Computed values

According to r2SCAN ΔSCF on HSE06 geometries, a Hf atom (bonded to 6 O at 1.98 to 2.20 Å; 3.7 Å from the defect's centre; 3.5 Å into the amorphous HfO2 from the interface) at interstitial H (charge +1; 4.0 Å into the amorphous HfO2 from the interface) in a stack of HfO2 on SiO2 (both amorphous) (remark: atoms' shifts narrowly missed their lab check; one small model of the interface; includes a wider rearrangement of the stack; the frozen core made Hf's shifts 21% too large in test molecules) has a core-level Hf 4f binding-energy shift (relative to the mean line inside the amorphous HfO2 without the defect) of 0.14 eV.